DFT results

trigonal Cu2Ba4S3 (P-3m1) | r2SCAN | formation energy -1.58 eV per atom
monoclinic Cu6YLaS8 (Cm) | r2SCAN | formation energy -0.67 eV per atom
triclinic As6O5Cl8 (P1) | r²SCAN+D4 | formation energy -1.04 eV per atom
Cs2K4TlP3 (P1) | r²SCAN+rVV10 | formation energy -0.39 eV per atom
tetragonal CuDy2O4 (I4/mmm) | r2SCAN | formation energy -2.99 eV per atom
tetragonal Ir2USi2 (P4/nmm) | r2SCAN | formation energy -0.96 eV per atom
VMnB4 (P6/mmm) | r2SCAN | formation energy -0.51 eV per atom
Ni2TeO6 (P312) | r2SCAN | formation energy -0.96 eV per atom
cubic Fe4CoNi4S8 (F-43m) | PBE | formation energy -0.43 eV per atom
orthorhombic CrKBr3 (Pnma) | r²SCAN+rVV10 | formation energy -1.39 eV per atom
hexagonal ordered GeSe0.5S0.5 (P6_3mc) | r²SCAN+rVV10 | formation energy -0.25 eV per atom
tetragonal Rh2SrGeAs (I4mm) | PBEsol | formation energy -0.82 eV per atom